First-principles data

MoHCl4 on Mo(110) | rev-vdW-DF2 (remark: this method missed its lab check; some starts fell apart, so it may be short-lived) | E_form (ref. Mo(s), HCl(g), H2(g)) -5.80 eV
self-trapped holes (a peroxide at charge +2) in amorphous In2O3, on atoms within a few Å of an O site at the top of the valence band, originally bonded to In at 2.09 Å, In at 2.15 Å, In at 2.25 Å, Fermi level at the conduction band minimum, against the perfect film | DD-PBE0 (remark: a learned potential made the glass; not checked against measurements, and a related check on crystals missed; one site in one model) | formation energy of the defect in the +2 charge state 2.62 eV
AlClI3 adsorbed on Al-terminated θ-CuAl2(001) | RPBE//rev-vdW-DF2 (remark: the same calculation in rev-vdW-DF2 missed its lab check; an adsorbate has partly split; some starts fell apart, so it may be short-lived) | reaction energy to form it from solid aluminum and gaseous HCl, HI and H2 -4.96 eV
CH3N(CH)CH2CH2N(CH2)CH3 adsorbed on the Al/Co termination of CoAl(110) | rev-vdW-DF2 (remark: this method missed its lab check; some starts fell apart, so it may be short-lived) | ΔE_f (vs. CH4(g), NH3(g), H2(g)) 5.47 eV
CH3C(CH2)(CH3)N adsorbed on the nitrogen-terminated (10-11) face of epsilon-phase TaN | rev-vdW-DF2 (remark: this method missed its lab check) | ΔE_f (vs. CH4(g), NH3(g), H2(g)) 1.05 eV
CCHC on Ru(0001) with 3.9 preadsorbed O atoms per nm², 1.02 nm² of surface per periodic cell | optB88-vdW//rev-vdW-DF2 (remark: the same calculation in rev-vdW-DF2 missed its lab check on clean surfaces) | reaction energy of formation from gaseous CH4 and gaseous H2 4.01 eV | ΔE_ads relative to the clean surface (positive = weaker adsorption) 0.59 eV
H interstitial near where Al2O3 meets the (0001) face of Al0.25Ga0.75N, 1.4 Å into the amorphous Al2O3 from interface 1, the Ga face, (0001), of Al0.25Ga0.75N against Al2O3, bonded to 1 H at charge +1, bonded to 1 Al + 1 Ga at charge -1, Fermi level at the VBM of Al0.25Ga0.75N, against H2 molecules | DFT-HSE06 (remark: one site in one model; its depth differs with its charge; not checked against measurements) | formation energy, charge state -1 4.15 eV
chlorine substituting for oxygen in amorphous indium gallium zinc oxide (In:Ga:Zn = 2:1:1), O site originally coordinated by two Ga (1.86, 1.88 Å), Zn (2.10 Å) and In (2.14 Å), E_F at the CBM, referenced to ½Cl2 and ½O2 | DFT-r2SCAN (remark: a learned potential made the glass; not checked against measurements; one site in one model) | formation energy of the defect in the +1 charge state 2.54 eV
Ir(C2H4)(acac) adsorbed on Ir(111), acac: acetylacetonate | RPBE//rev-vdW-DF2 (remark: the same calculation in rev-vdW-DF2 missed its lab check) | reaction energy to form it from solid iridium and gaseous CH4, H2O and H2 9.34 eV
self-trapped holes (a peroxide at charge +2) in amorphous In-Ga oxide (In:Ga = 3:1), on atoms within a few Å of an O site at the top of the valence band, originally bonded to Ga at 1.82 Å, In at 2.06 Å, In at 2.10 Å, Fermi level at the conduction band minimum, against the perfect film | HISS (remark: a learned potential made the glass; not checked against measurements, and a related check on crystals missed; one site in one model) | formation energy of the defect in the +2 charge state 2.87 eV
Rh(CH2CHCCH2) adsorbed on Rh(211) | r2SCAN+rVV10//rev-vdW-DF2 (remark: the same calculation in rev-vdW-DF2 missed its lab check; the slab's lower magnetic state isn't used) | E_form (ref. Rh(s), CH4(g), H2(g)) 3.38 eV
CH2C(CH)O on Ni(111) | RPBE//rev-vdW-DF2 (remark: the same calculation in rev-vdW-DF2 missed its lab check) | ΔE_f (vs. CH4(g), H2O(g), H2(g)) 5.24 eV
CH3N(CH2)CCHN(CH2)CH2 adsorbed on Ni-terminated δ-Ni2Si(100) (axes b < a < c) | rev-vdW-DF2 (remark: this method missed its lab check) | ΔE_f (vs. CH4(g), NH3(g), H2(g)) 6.87 eV
F_O in amorphous In-Zn oxide (In:Zn = 1:5), site: O, original bonds: Zn 1.93/1.99/2.04/2.07 Å, Fermi level: CBM, reference states: ½F2 and ½O2 | DFT-r2SCAN (remark: a learned potential made the glass; not checked against measurements; one site in one model) | formation energy of the defect in the +1 charge state -1.50 eV
Ti(HBr)(NH)Br adsorbed on N/Ti-terminated TiN(100) | RPBE//rev-vdW-DF2 (remark: the same calculation in rev-vdW-DF2 missed its lab check) | reaction energy to form it from solid titanium and gaseous HBr, NH3 and H2 -1.67 eV
W monovacancy in a-W64B20N16, site average | RPBE on r2SCAN geometries (remark: not checked against measurements; a learned potential made the glass; sites were chosen for an easy hop of the host's atom) | vacancy formation energy relative to bulk W 1.80 eV
oxygen interstitial defect in amorphous In-Ga-Zn oxide of metal composition In:Ga:Zn = 10:1:1, at a site where it rests at charge 0 as a peroxide ion, with O bonded to Ga at 1.86 Å, In at 2.40 Å, and O bonded to Zn at 2.19 Å, In at 2.20 Å, In at 2.22 Å, Fermi level at the conduction band minimum, against ½O2 | DD-PBE0 (remark: a learned potential made the glass; not checked against measurements, and a related check on crystals missed; a single hole may be bound too weakly; one site in one model) | formation energy of the defect in the -1 charge state -0.39 eV
hydrogen interstitial defect in amorphous In-Ga-Zn oxide of metal composition In:Ga:Zn = 2:3:1, mean over sites, Fermi level at the conduction band minimum, against ½H2 | DD-PBE0 (remark: a learned potential made the glass; not checked against measurements) | formation energy of the defect in the +1 charge state -0.25 eV | formation energy in charge state -1 (hydride configurations only for charge -1) 0.58 eV
interstitial O near the interface of SiO2 on Si3N4, 3.2 Å into the amorphous Si3N4 from interface 1, bonded to 2 Si at charge 0, bonded to 2 Si at charge -2, Fermi level at the VBM of amorphous Si3N4, against O2 molecules | DFT-HSE06 (remark: one site in one model; probably a metastable form; not converged with the cell's size; not checked against measurements) | formation energy, charge state -2 1.44 eV
SiH2 adsorbed on Si-terminated ZrSi2(021) (axes c < a < b) | optB88-vdW//rev-vdW-DF2 (remark: the same calculation in rev-vdW-DF2 missed its lab check) | reaction energy of formation from gaseous SiH4 and gaseous H2 -0.73 eV
interstitial O2 molecule in 1:1:2 amorphous In-Ga-Zn oxide (ratio In:Ga:Zn), site next to a void, relaxing at q = 0 to triplet O2 with no O–metal bonds, Fermi level at the CBM, referenced to gas-phase O2 | DFT-r2SCAN (remark: a learned potential made the glass; not checked against measurements, and a related check on crystals missed; without dispersion; one site in one model; includes a lasting rearrangement of the glass) | formation energy of the defect in the -1 charge state -0.27 eV | formation energy of the defect in the -2 charge state -1.08 eV
cyclo[C(CH2CH3)(Si)CHCHCHCH] ring on the Ru/Si termination of CsCl-type RuSi(110) | RPBE//rev-vdW-DF2 (remark: the same calculation in rev-vdW-DF2 missed its lab check) | ΔE_f (vs. CH4(g), SiH4(g), H2(g)) 8.54 eV
NbHCp adsorbed on Si-terminated NbSi2(10-12) | optB88-vdW//rev-vdW-DF2 (remark: the same calculation in rev-vdW-DF2 missed its lab check) | E_form (ref. Nb(s), CH4(g), H2(g)) 2.93 eV
O_i defect in amorphous In-Zn oxide, cation ratio In:Zn = 5:1, at a site where it rests at charge 0 as a peroxide ion, with O bonded to In at 2.11 Å, In at 2.27 Å, and O bonded to Zn at 2.15 Å, In at 2.23 Å, In at 2.23 Å, Fermi level at the conduction band minimum, against ½O2 | HSE06 (relaxed in HSE06) (remark: a learned potential made the glass; not checked against measurements, and a related check on crystals missed; one site in one model) | formation energy of the defect in the 0 charge state 0.47 eV | formation energy of the defect in the -1 charge state 0.61 eV | formation energy of the defect in the -2 charge state -0.19 eV